Calculated properties

Formula  System  Theory  Shortest bond from adsorbate N to surface Ir [Å]
SiMe2(NMe2)2 adsorbed on bare Ir(111)  coverage 0.98 per nm², intact  rev-vdW-DF2  2.30